CaLa4Pt4 in I4/m by r²SCAN -> lightness in the CIE L*a*b* color space 77, CIELAB a* (+ red, − green) 2, b* (CIELAB color) 33, chroma C* 33
La2Pt4InGe3 in P-4m2 by r²SCAN -> lightness in the CIE L*a*b* color space 74, CIELAB a* (+ red, − green) -4, b* (CIELAB color) 6, chroma C* 7